Calculated properties

Formula & Space group & System & Theory & Remark & Result \\
\hline
cubic barium disilicide & - & Cs dopant on a Ba site (Cs$_\text{Ba}$), site fraction 1/16 & rev-vdW-DF2 & doubtful: it includes the strain energy of another functional's geometry & energy of substitution 1.88 eV \\
Y3Zn2Ga & P4/mmm & - & WC & doubtful: it includes the strain energy of another functional's geometry & formation energy from the elements -0.43 eV per atom \\
Fe$_{4}$PtNi & - & film with its surfaces parallel to the (110) planes, film thickness ~8 Å, plane indexed on the ordered lattice & DFT (PBEsol) & - & electron work function 5.03 eV \\
CuGe$_{4}$ & P3$_{1}$21 & - & optPBE-vdW & doubtful: it includes the strain energy of another functional's geometry & formation energy from the elements 0.24 eV per atom \\
Ga$_{2}$S$_{2}$Te & R-3m & 2D sheet, number of layers: 2 & LDA (VWN) & - & DOS near E$_{F}$ (about ±0.2 eV) 0.248 states/eV per atom \\
BiTe$_{2}$ & C2/m & 2D sheet, 1L & rVV10 & - & ionization potential (IP) 4.99 eV \\
CsNiBr3 & P63/mmc & (11-20) surface, 11.1 Å film & HISS & - & ionization potential (IP) 7.05 eV \\
Cs2TiBr5I & I4mm & - & hybrid DFT (HSE06) & - & theoretical minimum vertical band gap 2.401 eV; hole effective mass (harmonic mean over directions) 1.018 m0 \\
Bi$_{2}$Sb$_{4}$SeTe$_{8}$ & Cm & 2D sheet, number of layers: 2 & r²SCAN+D3(BJ) & doubtful & ionization potential (IP) 4.91 eV \\
WP2 & Cmc21 & - & SCAN & - & DOS near E$_{F}$ (about ±0.4 eV) 0.164 states/eV per atom \\
In$_{5}$Ga$_{2}$P$_{4}$As$_{3}$ & Cm & neutral missing As atom (V$_\text{As}$) (site 3 of 3), 42-atom simulation cell & hybrid DFT (HSE06) & doubtful & total magnetic moment per cell 0.500 Bohr magnetons; largest single-site spin moment (m$_{max}$) 0.077 Bohr magnetons \\
Ba4Sn2Bi5 & P-1 & - & hybrid DFT (HSE06) & - & DOS near E$_{F}$ (about ±0.4 eV) 0.395 states/eV per atom \\
Mg$_{3}$Zr$_{2}$ & R-3m & Ti dopant on a Zr site (Ti$_\text{Zr}$), site fraction 1/14 & hybrid DFT (HSE06) & - & DOS near E$_{F}$ (about ±0.4 eV) 0.523 states/eV per atom \\
K$_{2}$NiO$_{2}$ & - & film with its surfaces parallel to the (110) planes, approximately 11 Å thick, with Fe on the outermost Ni sites & DFT (r2SCAN) & - & EA 2.38 eV \\
Nb$_{2}$CN(11-20) surface & P6$_{3}$/mmc & 4.7 Å thick film & hybrid DFT (HSE06) & - & theoretical E$_{gap}$ 0.00 eV \\
FeAl$_{6}$ & Cmcm & Ta dopant on an Al site (Ta$_\text{Al}$) (site 2 of 3), site fraction 1/24 & r²SCAN+rVV10 & - & energy of substitution 0.01 eV \\